Calculated properties

Formula & Symmetry & System & Method & Calculated smallest direct gap [eV] \\
\hline
RbNbS$_{2}$ & No. 187 & at the lattice parameters of KNbS$_{2}$ & DFT (LDA) & 1.350 \\